At the PBEsol level, the (11-20) surface of CaZrO3 in P3m1 (3.5 Å film) (remark: doubtful: it includes the strain energy of another functional's geometry) shows a surface energy of 0.98 J/m². At the PET-OMAD-S (machine-learned potential) level, the (110) surface of HfZrN2 in P4/mmm (4.5 Å film) shows a surface energy of 1.45 J/m². According to PW91, a (100) slab of orthorhombic Ge3Si2C in Imm2 (5.5 Å film) (remark: doubtful: it includes the strain energy of another functional's geometry) has a surface energy of 1.11 J/m². According to PET-MAD-S 1.6 (machine-learned potential), a (001) slab of beta-W (8.2 Å film) has a surface energy of 3.65 J/m². As measured, W (Im-3m) has a mean surface energy of 2.9 J/m² (crystal-vapor). According to PBEsol, a (110) slab of clausthalite (PbSe) (17.4 Å film) has a surface energy of 0.43 J/m². According to LDA, a (010) slab of monoclinic ordered AlAs0.5Sb0.5 in Cm (10.6 Å film) (remark: doubtful: it includes the strain energy of another functional's geometry) has a surface energy of 0.69 J/m². According to PBEsol, a (010) slab of orthorhombic TaW2Mo3 in Cmm2 (4.5 Å film) has a surface energy of 3.10 J/m². According to PBE+D3(BJ), a (11-20) slab of CuPt-type In0.5Ga0.5As (8.4 Å film) (remark: doubtful: it includes the strain energy of another functional's geometry) has a surface energy of 0.65 J/m². At the PBE level, a (110) slab of tetragonal NiW in P4/mmm (11.2 Å film) (remark: doubtful: it includes the strain energy of another functional's geometry) shows a surface energy of 2.71 J/m². According to r²SCAN+rVV10, a (010) slab of monoclinic NiTi (6.0 Å film) (remark: doubtful: it includes the strain energy of another functional's geometry) has a surface energy of 2.66 J/m². According to r²SCAN+D3(BJ), a (11-20) slab of wurtzite InN (7.1 Å film) (remark: doubtful: it includes the strain energy of another functional's geometry) has a surface energy of 1.67 J/m². According to PBEsol, the (11-20) surface of FeCoSi4 in R-3m (3.8 Å film) (remark: doubtful) has a surface energy of 1.81 J/m². At the PBEsol level, the (010) surface of MgZnO2 in Cm (6.5 Å film) shows a surface energy of 1.24 J/m². According to LDA, a (001) slab of monoclinic ordered NiGe0.5Si0.5 in P21/m (5.8 Å film) (remark: doubtful: it includes the strain energy of another functional's geometry) has a surface energy of 1.80 J/m². According to PBE, a (110) slab of tetragonal CoAuZn2 in P4/mmm (4.4 Å film) has a surface energy of 0.90 J/m². According to PET-MAD-S 1.6 (machine-learned potential), a (010) slab of orthorhombic InGa2P2As in Imm2 (8.0 Å film) has a surface energy of 0.72 J/m².